compound; case; theory; remark; E_B(Al 2p3/2) (adsorbate-free surface E_vac = 0, calibrated to one experimental line) [eV]
bare amorphous Al2O3; "surface Al atom (bonded to 3 O, and to N of the adsorbate; 0.2 Å below the adsorbate-free surface's top heavy atom) beside intact adsorbed HNMe2, coverage 0.90 per nm²"; PBEsol ΔSCF on r2SCAN+rVV10 geometries; "one small patch, and a learned potential made the glass; its calibration, in a metal, may not carry over"; 79.00